Computed values

amorphous MgSiO3, reaction Mg-O + H2O → Mg-OH + H-O of one molecule with one Mg-O bond, at one 3.04 Å bond picked as typical, with the attacked Mg bonded to 5 O, and the leaving O to 2 Si at angles of 77° and 149° to the bond by PBE0-D3(BJ) on r2SCAN+rVV10 geometries (remark: the same calculation in r2SCAN+rVV10 missed its lab check on reaction energies; a learned potential made the glass; other bonds change too; the search is unsure in glasses with a metal; the attacked bond doesn't fully break; counted from a lower form of the glass) → E(product) − E(empty glass) − E(free molecule) 0.87 eV